- amorphous indium gallium oxide with an atomic In:Ga ratio of 1:2, H atom (of a hydroxyl; nearest O at 0.995 and 1.69 Å; its O has Ga at 1.97 Å (which has 4 O), In at 2.21 Å (6 O), In at 2.42 Å (6 O)) at interstitial H (charge +1; as a hydroxyl; nearest metals Ga at 2.3 Å, In at 2.6 Å, In at 2.6 Å, Ga at 2.7 Å and Ga at 2.7 Å): HSE06 on r2SCAN geometries (remark: such values missed their lab check, which had only other elements; a learned potential made the glass) nuclear quadrupole coupling constant C_Q of ²H 0.202 MHz, quadrupole asymmetry parameter η 0.03
- amorphous In-Ga oxide (In:Ga = 2:1), H atom (neighbours In at 1.72 Å (which has 4 O); nearest O at 2.44 and 2.89 Å) at an O vacancy holding two H (charge 0; as two H on metals; the missing O was bonded to 2 In and 1 Ga; nearest metals Ga at 1.9 Å, In at 2.0 Å, In at 2.1 Å, In at 3.4 Å and In at 3.8 Å): HSE06 on r2SCAN geometries (remark: such values missed their lab check, which had only other elements; a learned potential made the glass; the structure isn't a minimum in HSE06; includes a lasting rearrangement of the glass) nuclear quadrupole coupling constant C_Q of ²H 0.057 MHz, quadrupole asymmetry parameter η 0.12
- amorphous In-Ga-Zn-O (In:Ga:Zn = 1:1:4), H atom (of a hydroxyl; nearest O at 0.995 and 1.67 Å; its O has Zn at 2.03 Å (which has 4 O), Zn at 2.12 Å (5 O), In at 2.14 Å (5 O)) at interstitial H (charge +1; as a hydroxyl; nearest metals Zn at 2.4 Å, Zn at 2.4 Å, Zn at 2.4 Å, Zn at 2.6 Å and In at 2.7 Å): r2SCAN (remark: such values missed their lab check, which had only other elements; a learned potential made the glass; includes a lasting rearrangement of the glass) nuclear quadrupole coupling constant C_Q of ²H 0.202 MHz, quadrupole asymmetry parameter η 0.05
- amorphous indium zinc oxide with an atomic In:Zn ratio of 5:1, H atom (of a hydroxyl; nearest O at 0.978 and 2.13 Å; its O has In at 2.05 Å (which has 4 O), In at 2.18 Å (6 O)) at interstitial H (charge -1; as a hydroxyl; nearest metals In at 2.7 Å, In at 2.7 Å, In at 2.9 Å, In at 3.3 Å and In at 3.3 Å): r2SCAN (remark: such values missed their lab check, which had only other elements; a learned potential made the glass; metals trap two of the electrons, and in HSE06 such forms are almost never as stable as charge +1; includes a lasting rearrangement of the glass) nuclear quadrupole coupling constant C_Q of ²H 0.260 MHz, quadrupole asymmetry parameter η 0.07